Simulation summary

Compound; Space group; Functional; Shear modulus [GPa]; Young's modulus [GPa]; Poisson ratio; Density [g/cm³]; Hydrostatic bulk modulus [GPa]; Universal anisotropy index
HfNi6Ge4; P-6m2, No. 187; DFT (r2SCAN); 61.8; 166; 0.35; 9.56; 181; 0.21